MgWCl6 (R-3, No. 148) by DFT-r2SCAN → E_form -1.28 eV per atom
Sc2PdCu2 (I4/mmm, No. 139) by DFT-r2SCAN → E_form -0.52 eV per atom
PdAuSn (I4mm, No. 107) by AM05 → E_form -0.33 eV per atom
Ta4N2PAs (P-6m2, No. 187) by MACE-MPA-0 (machine-learned potential) → E_form -0.79 eV per atom
Rb2LaBiTeS3 (Pm) by DFT-HSE06 → E_form -1.36 eV per atom
Ag5InF8 (I-4, No. 82) by DFT-PBEsol → E_form -1.32 eV per atom
HfZrPtSe6 (P3m1, No. 156) by r2SCAN+rVV10 → E_form -1.18 eV per atom
ScGaTe3 (Cmc21, No. 36) by PET-OMat-S+D3(BJ) (machine-learned potential) → E_form -0.74 eV per atom
ZrMoTiTe6 (R3, No. 146) by DFT-HSE06 (remark: doubtful: it includes the strain energy of another functional's geometry) → E_form -0.67 eV per atom
AgAuIn2Se4 (I-4) by PET-OMat-S (machine-learned potential) → E_form -0.37 eV per atom
InGeGaTe3 (P3m1, No. 156) by DFT-r2SCAN → E_form -0.19 eV per atom
Ge5Sn (P21) by PET-OMat-S (machine-learned potential) → E_form 0.14 eV per atom